First-principles data

- ordered NbSe1.75Te0.25 (space group P3m1): PBE+D3(BJ) cell length a 3.447 Å, length of lattice vector c 24.84 Å
- ordered Mg0.8Zn0.2O (space group C2/m): DFT (r2SCAN) cell length a 9.877 Å, lattice parameter b 2.980 Å, length of lattice vector c 7.295 Å
- CoCuGe2Hf2 (space group R3m), nickel on the cobalt site, 1 in every 4 substituted: DFT (PBEsol) cell length a 4.119 Å, length of lattice vector c 20.18 Å, mean distance between the dopant and its 8 nearest neighbours 2.508 Å, atomic volume change ΔΩ/Ω_0 0.118 %
- vanadyl arsenate (VAsO5) (space group Pmn21), phosphorus on the arsenic site, 1 in every 4 substituted: PBE+D3(BJ) cell length a 3.591 Å, lattice parameter b 4.705 Å, length of lattice vector c 10.72 Å, mean distance between the dopant and its 5 nearest neighbours 1.687 Å, atomic volume change ΔΩ/Ω_0 -1.517 %
- AlInO3 (space group R-3): DFT (r2SCAN) cell length a 5.098 Å, length of lattice vector c 14.03 Å
- ordered Ge0.75Si0.25 (space group P3m1): DFT (PBE) cell length a 4.012 Å, length of lattice vector c 6.591 Å
- ordered In0.25Ga0.75Sb (space group P-43m), cadmium on the gallium site, 1 in every 12 substituted: DFT (r2SCAN) cell length a 6.259 Å, mean distance between the dopant and its 4 nearest neighbours 2.783 Å, atomic volume change ΔΩ/Ω_0 0.846 %
- silicon disulfide (SiS2), thin (110)-oriented layer, approximately 10 Å thick: DFT (PBE) cell length a 7.991 Å, lattice parameter b 8.715 Å, average nearest-neighbor distance 2.096 Å, out-of-plane distance between the outermost atoms 9.818 Å
- fcc lanthanum: DFT (PBEsol) cell length a 5.151 Å, calculated density 6.750 g/cm3, average nearest-neighbor distance 3.642 Å, mean interatomic distance between lanthanum and its 12 nearest neighbouring atoms 3.642 Å; vs lab value: a = 5.307 Å (β, fcc, 298 K), density 6.17 g/cm³ (β, 293 K)
- zirconium monosulfide (ZrS) (space group P4/nmm): DFT-LDA cell length a 3.556 Å, length of lattice vector c 5.358 Å, calculated density 6.044 g/cm3, average nearest-neighbor distance 2.575 Å, smallest interatomic separation 2.575 Å; vs lab value: a = 3.55, c = 6.31 Å (tetragonal)
- Ni2In3 (space group P-3m1), Cd substituting for In (6-fold site), 1 in 18: DFT (PBE) cell length a 4.444 Å, length of lattice vector c 5.338 Å, mean distance between the dopant and its 6 nearest neighbours 2.709 Å, atomic volume change ΔΩ/Ω_0 -0.050 %
- HfN6Ti5 (space group P2/m): DFT (r2SCAN) cell length a 5.265 Å, lattice parameter b 3.042 Å, length of lattice vector c 7.421 Å
- Al6NiPt3 (space group P3m1), palladium on the platinum site (site 2 of 3), 1 in every 9 substituted: DFT (PBEsol) cell length a 4.157 Å, length of lattice vector c 10.23 Å, mean distance between the dopant and its 11 nearest neighbours 2.683 Å, atomic volume change ΔΩ/Ω_0 -0.065 %
- Au (space group Fm-3m): DFT (PBEsol) cell length a 4.103 Å, calculated density 18.93 g/cm3, average nearest-neighbor distance 2.902 Å, smallest interatomic separation 2.902 Å; vs lab value: a = 4.07 Å (fcc, 298 K), density 19.32 g/cm³ (ccp, 293 K)
- ordered In0.5Ga0.5N (space group P3m1), carbon on the nitrogen site (next to 1 Ga and 3 In), 1 in every 18 substituted: DFT (PBE) cell length a 3.391 Å, length of lattice vector c 5.587 Å, mean distance between the dopant and its 4 nearest neighbours 2.093 Å, atomic volume change ΔΩ/Ω_0 0.490 %
- Al3As7Ga4 (space group Cm): DFT (PBE) cell length a 17.71 Å, lattice parameter b 4.074 Å, length of lattice vector c 9.964 Å